Relaxed structures from a DFT study of a C vacancy near the interface of nitrided SiO2 on the polar faces of 4H-SiC

They can include metastable forms and reference structures, such as a clean host or a free molecule. Learned potentials proposed many of the starting structures, and made any amorphous part.

A periodic cell (C82H3N13O62Si122, charge -3, net moment 1 μB), relaxed in r2SCAN:
282
Lattice="11.0972 0 0 -0.4268 11.089 0 -0.4669 -0.38 26.8402" pbc="T T T"
C 7.996 0.75 0.553
C 3.257 7.293 0.582
C 2.025 2.079 0.724
C 0.202 7.975 0.69
C 10.118 2.975 0.813
C 6.292 6.581 0.787
N 5.44 9.655 0.751
N 5.014 1.429 0.906
C 1.196 5.082 0.873
N 8.376 8.82 0.889
N 2.465 10.269 0.925
N 10.548 10.995 0.904
N 7.077 3.668 0.987
N 4.182 4.311 0.978
N 9.22 5.867 1.018
Si 9.738 1.163 1.329
Si 4.92 7.959 1.272
Si 2.018 8.549 1.325
Si 10.049 9.307 1.315
Si 7.104 10.045 1.253
Si 1.597 0.325 1.374
Si 6.674 1.954 1.365
Si 3.767 2.613 1.38
Si 0.758 3.357 1.444
Si 2.936 5.547 1.433
Si 8.004 7.127 1.431
Si 4.173 10.779 1.363
Si 8.755 4.183 1.456
Si 5.813 4.844 1.466
Si -0.178 6.282 1.482
C 9.709 1.164 3.224
C 6.715 1.905 3.249
C 2.049 8.442 3.189
C 10.156 9.249 3.22
C 7.195 10.11 3.175
C 4.214 10.673 3.213
C 1.609 0.363 3.252
C 3.722 2.569 3.269
C 0.735 3.326 3.303
C 8.81 4.125 3.317
C 5.805 4.921 3.326
C 2.825 5.51 3.298
C -0.151 6.296 3.328
C 7.912 7.117 3.298
Si 4.144 8.584 3.645
Si 8.874 10.511 3.844
Si 6.294 0.157 3.856
Si 3.349 0.79 3.874
Si 0.326 1.595 3.888
Si 8.414 2.378 3.894
Si 5.417 3.138 3.904
Si 2.448 3.803 3.915
Si 10.538 4.571 3.929
Si 7.517 5.384 3.938
Si 1.588 6.783 3.889
Si 9.66 7.561 3.911
Si 6.612 8.428 3.913
Si 0.807 9.695 3.856
Si 4.456 6.168 3.985
C 6.309 0.131 5.772
C 3.325 0.842 5.778
C 0.326 1.594 5.782
C 8.431 2.352 5.79
C 5.449 3.087 5.795
C 2.459 3.812 5.804
C 10.561 4.563 5.81
C 7.563 5.33 5.823
C 1.606 6.771 5.793
C 9.707 7.532 5.801
C 6.742 8.287 5.835
C 3.778 8.953 5.756
C 0.769 9.716 5.764
C 8.868 10.481 5.758
C 4.582 6.023 5.873
Si 1.616 0.349 6.385
Si 9.713 1.106 6.394
Si 6.723 1.847 6.408
Si 3.745 2.575 6.403
Si 0.751 3.323 6.407
Si 8.843 4.087 6.411
Si 5.857 4.811 6.442
Si 2.885 5.541 6.435
Si -0.103 6.301 6.408
Si 8.001 7.056 6.436
Si 5.02 7.769 6.438
Si 2.08 8.495 6.378
Si 10.154 9.254 6.4
Si 7.159 9.996 6.415
Si 4.175 10.669 6.371
C 1.609 0.354 8.278
C 9.711 1.099 8.282
C 6.727 1.854 8.308
C 3.751 2.588 8.293
C 0.752 3.326 8.293
C 8.847 4.081 8.292
C 5.872 4.806 8.336
C 2.885 5.545 8.32
C -0.112 6.297 8.297
C 8.007 7.033 8.336
C 5.023 7.759 8.342
C 2.033 8.495 8.308
C 10.145 9.253 8.306
C 7.153 9.993 8.315
C 4.168 10.711 8.302
Si -0.091 -0.113 8.935
Si 8.005 0.621 8.938
Si 5.017 1.347 8.932
Si 2.051 2.07 8.891
Si 10.117 2.831 8.878
Si 7.151 3.581 8.945
Si 1.177 5.079 8.91
Si 9.29 5.797 8.944
Si 0.322 8.015 8.943
Si 8.437 8.766 8.942
Si 5.443 9.484 8.949
Si 2.459 10.216 8.94
Si 4.161 4.313 8.955
Si 6.295 6.534 8.959
Si 3.31 7.27 8.959
C 10.11 2.831 10.733
C -0.087 -0.1 10.849
C 8.005 0.624 10.834
C 5.012 1.357 10.836
C 2.058 2.066 10.758
C 7.159 3.587 10.844
C 1.177 5.089 10.779
C 8.436 8.773 10.845
C 4.164 4.316 10.87
C 9.292 5.791 10.851
C 6.297 6.535 10.86
C 3.298 7.26 10.87
C 0.3 8.011 10.862
C 5.434 9.478 10.858
C 2.444 10.214 10.859
Si 0.749 3.319 11.201
Si 9.722 1.142 11.448
Si 6.719 1.861 11.445
Si 8.012 7.04 11.445
Si 1.624 0.392 11.514
Si 3.716 2.583 11.474
Si 8.888 4.051 11.457
Si 5.882 4.81 11.483
Si 2.859 5.533 11.5
Si -0.099 6.269 11.5
Si 5.002 7.745 11.495
Si 2.005 8.487 11.489
Si 10.142 9.276 11.478
Si 7.138 9.994 11.457
Si 4.153 10.718 11.465
C 0.748 3.292 12.933
C 9.726 1.164 13.336
C 6.693 1.873 13.321
C 8.016 7.05 13.318
C 3.703 2.602 13.385
C 8.917 4.044 13.382
C 5.918 4.82 13.407
C 2.841 5.498 13.432
C 4.986 7.713 13.426
C 1.982 8.479 13.388
C 10.132 9.307 13.4
C 7.131 10 13.353
C 4.157 10.696 13.365
C 1.62 0.406 13.49
C -0.112 6.246 13.453
Si 6.268 0.147 13.947
Si 8.42 2.347 13.918
Si 2.235 3.73 13.94
Si -0.354 4.372 13.934
Si 7.674 5.321 13.934
Si 3.701 8.972 13.935
Si 3.349 0.877 13.991
Si 0.364 1.791 13.999
Si 5.43 3.115 13.99
Si 9.698 7.577 13.957
Si 6.715 8.257 13.975
Si 8.827 10.554 13.956
Si 4.562 5.956 14.052
Si 1.582 6.721 14.075
Si 0.735 9.753 14.079
C 0.769 3.318 15.254
H 6.726 8.25 15.459
O 3.644 0.952 15.637
O 8.391 2.187 15.571
O 7.936 5.458 15.562
O 3.509 8.916 15.569
O 8.553 10.724 15.601
N 6.308 0.397 15.703
O 4.567 5.686 15.708
N 9.523 7.774 15.682
N 5.387 3.094 15.765
N 0.76 9.423 15.841
N 1.632 6.78 15.876
Si 7.929 0.752 16.189
Si 5.06 1.452 16.286
H 0.76 3.315 16.346
Si 2.148 8.418 16.294
Si 8.973 6.332 16.439
Si 5.009 4.487 16.724
Si -0.602 8.775 16.702
O 10.328 5.45 16.76
Si 0.603 6.251 17.179
O 6.106 5.168 17.732
O 0.04 7.685 17.744
O 7.921 0.875 17.776
O 3.912 3.927 17.835
O 8.19 6.806 17.752
O 2.607 8.396 17.833
O 9.769 9.682 17.84
O 4.903 1.505 17.913
Si 6.847 6.363 18.516
O 1.146 5.648 18.616
Si 3.985 2.577 18.737
O 5.912 7.68 18.7
O 0.237 0.671 18.842
O 2.496 1.979 18.935
Si 9.988 10.471 19.223
Si 7.601 0.384 19.266
O 2.025 10.411 19.344
O 5.996 10.351 19.313
Si 2.443 8.847 19.356
Si 1.696 0.742 19.55
Si 5.505 8.851 19.745
O 8.968 -0.272 19.789
O 7.404 5.835 19.934
Si 0.65 6.374 20.016
O 3.916 8.803 20.017
O 7.391 1.728 20.136
O 10.103 6.232 20.104
O 1.412 7.831 20.103
O 4.588 2.781 20.217
O -0.396 9.827 20.571
Si 8.771 5.532 20.745
O 8.888 3.9 20.84
O 6.212 8.476 21.141
O 1.415 0.88 21.154
Si 7.883 2.717 21.333
O 1.129 5.625 21.374
Si 5.089 2.614 21.742
Si 0.195 10.704 21.831
O 6.508 3.394 21.881
O 5.415 1.079 22.166
O 8.537 6.127 22.217
O 7.59 10.44 22.167
O 8.616 1.857 22.494
Si 6.596 9.222 22.509
O 3.943 3.127 22.738
O 10.507 0.098 22.758
O 1.245 9.941 22.793
Si 8.949 0.356 23.016
Si 1.248 5.793 22.979
O 2.289 6.966 23.345
O 5.304 9.824 23.256
O 7.332 8.166 23.435
O 1.817 4.4 23.538
Si 7.7 6.605 23.499
Si 5.272 0.25 23.557
O 6.361 5.717 23.668
O -0.138 6.134 23.722
O 3.711 0.226 23.884
Si 3.159 3.675 24.041
Si 2.013 10.373 24.17
O 8.609 0.033 24.574
O 4.518 7.314 24.607
Si 2.921 7.509 24.733
O 6.146 0.892 24.772
O 4.195 4.671 24.768
Si 5.256 5.888 24.837
O 8.608 6.528 24.802
O 2.525 9.05 24.903
O 2.619 2.539 25.047
O 1.478 0.155 25.113
Si 10.104 6.066 25.109
O -0.07 2.176 25.217
O 8.268 2.388 25.338
Si 7.599 0.891 25.545
O 9.967 4.482 25.45
Si 1.404 1.669 25.707
Si 9.723 2.932 25.849
O 2.415 6.64 26
O -0.338 7.178 26.106
O 6.071 5.952 26.21
H 0.771 4.708 26.623

A periodic cell (C82H3N13O62Si122, charge -3, net moment 1 μB), relaxed in r2SCAN:
282
Lattice="11.0972 0 0 -0.4268 11.089 0 -0.4669 -0.38 26.8402" pbc="T T T"
C 8.008 0.73 0.545
C 2.047 2.073 0.728
C 6.365 6.51 0.702
C 3.349 7.31 0.717
C 0.236 7.967 0.716
C 10.156 2.954 0.81
N 5.417 9.646 0.793
N 5.024 1.424 0.92
C 1.251 5.083 0.897
N 8.383 8.801 0.887
N 2.465 10.269 0.941
N 10.557 10.981 0.904
N 7.125 3.624 0.973
N 4.213 4.31 0.982
N 9.28 5.837 1
Si 9.743 1.143 1.326
Si 10.046 9.292 1.316
Si 7.09 10.018 1.279
Si 1.594 0.325 1.38
Si 6.697 1.929 1.366
Si 3.785 2.622 1.384
Si 0.79 3.357 1.447
Si 8.795 4.159 1.444
Si 8.03 7.086 1.421
Si 5.107 7.873 1.381
Si 2.054 8.558 1.358
Si 4.169 10.777 1.366
Si 5.865 4.809 1.454
Si 2.996 5.568 1.465
Si -0.139 6.268 1.493
C 9.69 1.131 3.225
C 2.027 8.518 3.249
C 10.122 9.243 3.222
C 7.103 10.037 3.163
C 4.134 10.804 3.246
C 1.579 0.388 3.264
C 6.722 1.86 3.253
C 3.712 2.619 3.276
C 0.766 3.348 3.311
C 8.855 4.088 3.311
C 5.882 4.782 3.315
C 2.936 5.611 3.327
C -0.104 6.307 3.341
C 7.946 7.046 3.275
Si 6.24 8.131 3.674
Si 3.881 9 3.845
Si 8.787 10.458 3.826
Si 6.282 0.13 3.852
Si 3.292 0.889 3.886
Si 0.301 1.611 3.881
Si 8.413 2.355 3.881
Si 5.439 3.09 3.896
Si 2.483 3.877 3.919
Si 10.562 4.577 3.921
Si 7.559 5.338 3.906
Si 4.721 6.168 3.92
Si 1.629 6.815 3.909
Si 9.638 7.542 3.896
Si 0.737 9.734 3.872
C 6.267 0.134 5.779
C 3.283 0.881 5.796
C 0.292 1.609 5.787
C 8.409 2.351 5.79
C 5.431 3.086 5.801
C 2.443 3.838 5.814
C 10.547 4.573 5.813
C 7.551 5.32 5.807
C 1.589 6.799 5.816
C 9.672 7.538 5.798
C 6.657 8.264 5.782
C 3.695 9.019 5.819
C 0.715 9.74 5.783
C 8.817 10.475 5.752
C 4.572 6.037 5.855
Si 1.578 0.37 6.386
Si 9.676 1.1 6.376
Si 6.7 1.848 6.399
Si 3.725 2.603 6.402
Si 0.732 3.338 6.399
Si 8.824 4.089 6.393
Si 5.842 4.822 6.418
Si 2.881 5.564 6.416
Si -0.134 6.316 6.395
Si 7.939 7.067 6.382
Si 4.985 7.78 6.412
Si 2.011 8.527 6.413
Si 10.1 9.257 6.389
Si 7.101 9.959 6.362
Si 4.132 10.724 6.4
C 1.578 0.367 8.287
C 9.682 1.103 8.278
C 6.702 1.862 8.314
C 3.728 2.606 8.302
C 0.729 3.337 8.301
C 8.823 4.087 8.287
C 5.848 4.817 8.332
C 2.864 5.563 8.318
C -0.142 6.311 8.295
C 7.971 7.041 8.318
C 4.977 7.776 8.342
C 1.993 8.512 8.34
C 10.108 9.261 8.31
C 7.115 9.994 8.304
C 4.135 10.735 8.327
Si -0.125 -0.107 8.921
Si 7.976 0.621 8.92
Si 4.994 1.368 8.933
Si 2.029 2.081 8.882
Si 10.086 2.836 8.859
Si 7.127 3.591 8.93
Si 4.139 4.332 8.941
Si 1.154 5.099 8.888
Si 9.255 5.809 8.919
Si 6.264 6.549 8.938
Si 0.282 8.025 8.942
Si 8.396 8.77 8.922
Si 5.413 9.494 8.938
Si 2.426 10.236 8.944
Si 3.278 7.282 8.956
C 10.081 2.836 10.724
C -0.116 -0.096 10.847
C 7.982 0.634 10.84
C 4.988 1.371 10.847
C 2.039 2.071 10.759
C 7.134 3.597 10.843
C 1.155 5.107 10.766
C 9.265 5.802 10.844
C 8.407 8.78 10.841
C 4.14 4.331 10.871
C 6.269 6.546 10.855
C 3.269 7.273 10.883
C 0.27 8.02 10.873
C 5.407 9.488 10.861
C 2.417 10.232 10.878
Si 0.725 3.336 11.153
Si 9.701 1.144 11.431
Si 6.696 1.874 11.44
Si 8.86 4.066 11.434
Si 7.983 7.049 11.434
Si 1.583 0.396 11.494
Si 3.7 2.603 11.461
Si 5.86 4.824 11.476
Si 2.837 5.544 11.489
Si -0.13 6.279 11.484
Si 4.979 7.755 11.491
Si 1.976 8.498 11.488
Si 10.109 9.282 11.471
Si 7.113 10 11.45
Si 4.134 10.729 11.46
C 0.729 3.329 12.885
C 9.72 1.173 13.345
C 6.679 1.885 13.322
C 7.994 7.061 13.314
C 3.683 2.613 13.386
C 8.896 4.053 13.37
C 5.9 4.834 13.408
C 2.819 5.505 13.445
C 4.963 7.726 13.431
C 1.961 8.49 13.389
C 10.107 9.316 13.398
C 7.106 10.011 13.353
C 4.13 10.715 13.366
C 1.585 0.42 13.508
C -0.135 6.255 13.459
Si 6.25 0.16 13.947
Si 0.351 1.84 13.907
Si 8.402 2.361 13.929
Si 2.207 3.739 13.898
Si -0.381 4.385 13.905
Si 7.658 5.334 13.93
Si 3.679 8.986 13.937
Si 8.8 10.556 13.949
Si 3.327 0.89 14.013
Si 5.418 3.13 13.991
Si 9.672 7.586 13.96
Si 6.694 8.266 13.977
Si 4.547 5.967 14.059
Si 1.561 6.735 14.087
Si 0.712 9.75 14.075
C 0.727 3.304 15.208
H 6.711 8.26 15.461
O 3.633 0.972 15.647
O 8.383 2.195 15.578
O 7.948 5.457 15.555
O 3.486 8.947 15.569
O 8.552 10.739 15.595
N 6.297 0.408 15.702
O 4.549 5.687 15.712
N 9.507 7.782 15.683
N 5.375 3.106 15.764
N 0.734 9.44 15.836
N 1.626 6.803 15.879
Si 7.919 0.755 16.195
Si 5.055 1.466 16.296
H 0.711 3.28 16.298
Si 2.13 8.446 16.3
Si 8.98 6.332 16.44
Si 5.011 4.498 16.735
O 10.347 5.455 16.738
Si -0.622 8.784 16.708
Si 0.607 6.269 17.192
O 6.118 5.177 17.727
O 0.027 7.697 17.743
O 7.916 0.868 17.778
O 3.918 3.934 17.842
O 8.209 6.793 17.758
O 2.591 8.435 17.832
O 9.759 9.696 17.843
O 4.904 1.514 17.916
Si 6.868 6.358 18.533
O 1.167 5.669 18.618
O 5.943 7.68 18.709
O 0.277 0.663 18.826
Si 3.998 2.588 18.756
O 2.509 1.997 18.96
Si 10.01 10.48 19.229
Si 7.619 0.392 19.282
O 6.026 10.345 19.327
Si 2.463 8.865 19.368
O 2.072 10.435 19.376
Si 1.716 0.753 19.573
O 9 -0.236 19.794
Si 5.533 8.846 19.763
O 7.433 5.819 19.938
Si 0.679 6.384 20.037
O 3.941 8.791 20.006
O 7.408 1.746 20.129
O 10.135 6.219 20.093
O 1.425 7.85 20.098
O 4.63 2.791 20.216
O -0.372 9.829 20.567
Si 8.806 5.528 20.754
O 8.916 3.897 20.851
O 1.409 0.888 21.168
O 6.228 8.463 21.157
Si 7.909 2.716 21.344
O 1.173 5.665 21.397
Si 5.12 2.603 21.748
Si 0.213 10.694 21.846
O 6.534 3.391 21.893
O 5.46 1.066 22.149
O 8.595 6.152 22.21
O 7.608 10.434 22.151
O 8.65 1.842 22.484
Si 6.625 9.214 22.525
O 3.95 3.091 22.722
O 10.52 0.065 22.771
O 1.276 9.931 22.789
Si 8.963 0.34 23.021
Si 1.298 5.802 23.014
O 5.334 9.82 23.267
O 2.368 6.937 23.41
O 7.383 8.168 23.441
O 1.832 4.375 23.521
Si 7.747 6.604 23.499
Si 5.302 0.251 23.553
O 6.402 5.718 23.603
O -0.089 6.15 23.744
O 3.734 0.239 23.842
Si 3.176 3.655 24.029
Si 2.059 10.366 24.165
O 8.607 0.012 24.568
O 4.609 7.295 24.649
O 4.221 4.665 24.713
O 6.165 0.906 24.763
Si 5.322 5.845 24.81
O 8.652 6.511 24.801
Si 3.013 7.508 24.792
O 2.618 9.059 24.885
O 2.646 2.528 25.046
O 1.524 0.138 25.114
Si 10.147 6.055 25.132
O -0.039 2.148 25.208
O 8.31 2.373 25.325
O 10.027 4.462 25.439
Si 7.616 0.887 25.553
Si 1.434 1.653 25.712
Si 9.762 2.915 25.848
O 6.186 5.776 26.146
O 2.512 6.692 26.085
O -0.29 7.167 26.128
H 0.839 4.717 26.647

A periodic cell (C82H3N13O62Si122, charge -2), relaxed in r2SCAN:
282
Lattice="11.0972 0 0 -0.4268 11.089 0 -0.4669 -0.38 26.8402" pbc="T T T"
C 7.993 0.744 0.555
C 3.253 7.288 0.583
C 2.021 2.073 0.727
C 0.199 7.97 0.69
C 10.115 2.969 0.815
C 6.289 6.576 0.79
N 5.437 9.649 0.753
N 5.01 1.423 0.909
C 1.194 5.076 0.876
N 8.373 8.815 0.892
N 2.462 10.263 0.929
N 10.545 10.989 0.907
N 7.074 3.662 0.991
N 4.178 4.306 0.982
N 9.216 5.862 1.022
Si 9.735 1.157 1.328
Si 4.917 7.956 1.269
Si 2.013 8.544 1.323
Si 10.046 9.301 1.312
Si 7.101 10.04 1.252
Si 1.594 0.319 1.373
Si 6.671 1.948 1.363
Si 3.763 2.607 1.379
Si 0.755 3.35 1.444
Si 2.933 5.541 1.433
Si 8.001 7.122 1.431
Si 4.169 10.774 1.361
Si 8.752 4.178 1.455
Si 5.81 4.838 1.466
Si -0.181 6.276 1.482
C 9.706 1.158 3.227
C 2.048 8.437 3.19
C 10.154 9.243 3.222
C 7.192 10.105 3.178
C 4.212 10.666 3.215
C 1.606 0.357 3.255
C 6.712 1.9 3.252
C 3.719 2.563 3.272
C 0.732 3.32 3.306
C 8.807 4.119 3.32
C 5.802 4.914 3.328
C 2.822 5.504 3.301
C -0.154 6.291 3.33
C 7.909 7.112 3.301
Si 4.146 8.574 3.63
Si 8.871 10.505 3.842
Si 6.291 0.151 3.854
Si 3.346 0.784 3.872
Si 0.323 1.59 3.886
Si 8.41 2.372 3.892
Si 5.414 3.132 3.902
Si 2.445 3.797 3.914
Si 10.536 4.565 3.927
Si 7.514 5.378 3.935
Si 1.585 6.779 3.887
Si 9.657 7.556 3.908
Si 6.609 8.424 3.912
Si 0.806 9.689 3.853
Si 4.454 6.162 3.982
C 6.304 0.127 5.777
C 3.322 0.838 5.781
C 0.322 1.589 5.786
C 8.427 2.347 5.793
C 5.446 3.082 5.798
C 2.456 3.807 5.808
C 10.558 4.558 5.814
C 7.559 5.327 5.824
C 1.603 6.768 5.796
C 9.702 7.528 5.803
C 6.737 8.284 5.84
C 3.773 8.95 5.766
C 0.765 9.71 5.767
C 8.864 10.476 5.761
C 4.579 6.02 5.875
Si 1.613 0.343 6.379
Si 9.709 1.101 6.389
Si 6.719 1.843 6.405
Si 3.743 2.57 6.398
Si 0.748 3.319 6.406
Si 8.839 4.082 6.405
Si 5.854 4.807 6.438
Si 2.883 5.538 6.429
Si -0.108 6.298 6.402
Si 7.997 7.053 6.432
Si 5.015 7.766 6.435
Si 2.077 8.492 6.377
Si 10.15 9.248 6.396
Si 7.155 9.992 6.414
Si 4.17 10.664 6.368
C 1.605 0.347 8.279
C 9.707 1.094 8.283
C 6.723 1.849 8.314
C 3.749 2.583 8.294
C 0.749 3.322 8.301
C 8.842 4.077 8.292
C 5.867 4.802 8.338
C 2.883 5.542 8.32
C -0.118 6.295 8.295
C 8.002 7.029 8.338
C 5.018 7.755 8.348
C 2.028 8.491 8.319
C 10.14 9.248 8.309
C 7.148 9.99 8.323
C 4.164 10.707 8.309
Si -0.096 -0.119 8.925
Si 8.003 0.619 8.937
Si 5.013 1.343 8.929
Si 2.051 2.061 8.882
Si 10.108 2.826 8.868
Si 7.146 3.576 8.941
Si 4.158 4.309 8.947
Si 1.174 5.081 8.897
Si 9.285 5.793 8.936
Si 0.318 8.01 8.94
Si 8.432 8.761 8.939
Si 5.438 9.479 8.947
Si 2.455 10.213 8.938
Si 6.291 6.53 8.957
Si 3.306 7.264 8.957
C 10.1 2.823 10.728
C -0.094 -0.109 10.847
C 8.004 0.623 10.846
C 5.008 1.351 10.843
C 2.058 2.055 10.756
C 7.154 3.582 10.847
C 1.175 5.092 10.768
C 9.287 5.787 10.85
C 8.431 8.767 10.847
C 4.159 4.312 10.87
C 6.292 6.529 10.863
C 3.293 7.256 10.88
C 0.294 8.005 10.868
C 5.43 9.472 10.863
C 2.44 10.214 10.871
Si 0.746 3.32 11.159
Si 9.724 1.131 11.44
Si 6.713 1.859 11.447
Si 8.879 4.051 11.444
Si 8.005 7.035 11.444
Si 1.606 0.379 11.497
Si 3.719 2.584 11.463
Si 5.878 4.807 11.483
Si 2.857 5.527 11.492
Si -0.108 6.265 11.491
Si 5 7.739 11.498
Si 1.999 8.482 11.49
Si 10.134 9.268 11.477
Si 7.135 9.987 11.46
Si 4.154 10.712 11.464
C 0.747 3.314 12.888
C 9.739 1.159 13.35
C 6.696 1.87 13.325
C 8.011 7.046 13.317
C 3.7 2.596 13.384
C 8.913 4.039 13.375
C 5.914 4.818 13.408
C 2.835 5.49 13.442
C 4.98 7.711 13.432
C 1.978 8.474 13.388
C 10.125 9.301 13.399
C 7.123 9.997 13.357
C 4.147 10.699 13.368
C 1.604 0.404 13.507
C -0.117 6.241 13.459
Si 0.371 1.825 13.911
Si 8.418 2.347 13.935
Si 2.226 3.723 13.9
Si -0.362 4.37 13.911
Si 7.67 5.319 13.934
Si 3.695 8.97 13.943
Si 6.266 0.146 13.954
Si 3.345 0.874 14.016
Si 5.433 3.114 13.996
Si 9.688 7.572 13.965
Si 6.71 8.252 13.982
Si 8.817 10.542 13.956
Si 4.561 5.952 14.061
Si 1.577 6.72 14.089
Si 0.729 9.734 14.079
C 0.747 3.29 15.211
H 6.725 8.245 15.465
O 3.647 0.956 15.649
O 8.398 2.182 15.581
O 7.945 5.446 15.557
O 3.495 8.928 15.573
O 8.566 10.729 15.599
N 6.31 0.396 15.706
O 4.553 5.671 15.709
N 9.51 7.77 15.683
N 5.385 3.092 15.766
N 0.743 9.422 15.838
N 1.632 6.784 15.879
Si 7.932 0.745 16.202
Si 5.067 1.453 16.303
H 0.733 3.266 16.301
Si 2.138 8.426 16.305
Si 8.978 6.321 16.442
Si 5.011 4.484 16.736
O 10.345 5.441 16.723
Si -0.618 8.77 16.71
Si 0.604 6.25 17.186
O 6.113 5.168 17.727
O 0.029 7.679 17.74
O 7.92 0.864 17.784
O 3.912 3.92 17.837
O 8.206 6.781 17.76
O 2.592 8.406 17.838
O 9.755 9.677 17.843
O 4.912 1.508 17.923
Si 6.857 6.355 18.527
O 1.142 5.643 18.616
O 5.933 7.679 18.696
O 0.258 0.65 18.825
Si 3.989 2.576 18.754
O 2.503 1.971 18.94
Si 9.994 10.466 19.228
Si 7.606 0.382 19.284
O 6.006 10.343 19.323
Si 2.449 8.842 19.372
O 2.047 10.409 19.371
Si 1.703 0.735 19.561
O 8.982 -0.259 19.797
Si 5.518 8.841 19.752
O 7.408 5.817 19.939
Si 0.651 6.363 20.028
O 3.928 8.779 20.012
O 7.394 1.732 20.14
O 10.105 6.223 20.107
O 1.414 7.82 20.103
O 4.596 2.789 20.225
O -0.388 9.818 20.569
Si 8.775 5.526 20.76
O 8.895 3.896 20.858
O 6.221 8.46 21.146
O 1.4 0.88 21.158
Si 7.888 2.713 21.347
O 1.135 5.613 21.379
Si 5.093 2.615 21.755
Si 0.194 10.695 21.836
O 6.513 3.391 21.894
O 5.413 1.076 22.167
O 8.535 6.14 22.22
O 7.584 10.434 22.167
O 8.621 1.846 22.499
Si 6.594 9.214 22.515
O 3.943 3.127 22.745
O 10.503 0.075 22.763
O 1.251 9.935 22.791
Si 8.947 0.343 23.021
Si 1.248 5.784 22.987
O 5.294 9.817 23.248
O 2.287 6.96 23.35
O 1.816 4.393 23.549
Si 7.698 6.605 23.507
O 7.326 8.166 23.451
Si 5.269 0.243 23.558
O 6.362 5.713 23.673
O -0.141 6.126 23.722
O 3.708 0.223 23.887
Si 3.159 3.67 24.05
Si 2.013 10.367 24.173
O 8.607 0.021 24.578
O 4.517 7.31 24.611
Si 2.92 7.505 24.736
O 6.143 0.882 24.773
O 4.195 4.666 24.778
Si 5.255 5.884 24.841
O 8.607 6.523 24.809
O 2.522 9.045 24.909
O 1.475 0.148 25.115
O 2.62 2.532 25.055
Si 10.103 6.06 25.11
O -0.072 2.17 25.219
O 8.265 2.38 25.341
Si 7.596 0.883 25.545
O 9.965 4.477 25.457
Si 1.402 1.662 25.707
Si 9.72 2.926 25.848
O 2.416 6.636 26.005
O -0.336 7.17 26.108
O 6.07 5.951 26.215
H 0.767 4.701 26.626
